First-principles data

crystal	symmetry	method	remark	magnetic moment [μB/atom]
Re3OsAl4Si4	No. 99	r2SCAN	-	0.00
AcNbO4	No. 88	r2SCAN+rVV10	-	0.00
Ni5Al2O8	C2/m	r2SCAN+U	-	0.13
YAgS2	No. 166	r2SCAN	-	0.00
Cu4CoIn3Te8	No. 81	revTPSS	the magnetic order is undecided	0.13
RbMo5O8	No. 12	r2SCAN+U	-	0.00
MgSi2O5	Pnna	r2SCAN	-	0.00
Gd2BeSiO6	No. 148	r2SCAN	-	0.00
Ta7B2C6	No. 71	r2SCAN	-	0.00
ScCo6Ge6	P6/mmm	r2SCAN	the magnetic order is undecided	0.00
Ca5Au2Sb	No. 140	r2SCAN	-	0.05
Sr2SnGe3(PO4)6	No. 8	r2SCANh	-	0.00
Ba5YO6	No. 12	r2SCAN+rVV10	-	0.00
BaScHf2N4	No. 166	r2SCAN	-	0.00
Cd3I5	No. 12	r2SCANh	-	0.00
Cs2Rb3Sr2Ta2O8F3	No. 2	r2SCAN	-	0.00